DFT results

With HISS, we obtain for W_Hf near the a-HfO2/monolayer WS2 interface (distance to interface 1 = 2.2 Å, in a-HfO2, O coordination number 7) (remark: one site in one model; a metastable level in HSE06; the defect moves or rebonds away from this site; the same calculation in HSE06 missed its lab check) a trap level Et(0/-1) measured from EV of the WS2 monolayer of 1.90 eV.